Simulation summary

W3S5Te (space group Cm), 2D slab, 2-layer stack; HSE06@PBE (remark: doubtful); ionization potential: 4.51 eV